Computed values

CaMnTe2 (space group No. 164) by r²SCAN+rVV10 → K/G 1.78, compressional wave velocity 4.05 km s⁻¹, transverse sound velocity 2.29 km s⁻¹, mean sound speed 2.55 km s⁻¹, T_Debye 250 K, lower limit of lattice thermal conductivity 0.52 W/(m·K)
Mg5CrSe6 (space group No. 12) by DFT-r2SCAN → D_calc 4.41 g/cm3
Cs2U3MoO12 (space group No. 166) by r²SCAN+U → net magnetization 0.1 μB per atom
Ti3RhGa2 (space group No. 123) by DFT-r2SCAN → Ga 4p orbital occupancy per atom 2.5, DOS-weighted average of E − EF over occupied Ga 4p states -3.16 eV
CoMn2(PO4)3 (space group P-1) by r²SCAN+U → elastic stiffness constant C24 -6.8 GPa, elastic stiffness constant C25 16.8 GPa, elastic stiffness constant C26 -7.1 GPa, elastic stiffness constant C34 -5.7 GPa, elastic stiffness constant C35 15.3 GPa, elastic stiffness constant C36 4.3 GPa
Ca2TeO5 (space group No. 15) by DFT-r2SCAN → electron band mass 0.52 m_0
NbPt2Cu (space group No. 123) by DFT-r2SCAN → average imaginary part of the interband relative permittivity (800–2500 nm) 36
Ti12AuGa3 (space group Pmmm) by DFT-r2SCAN → D(EF) with spin-orbit interaction 0.65 per eV per atom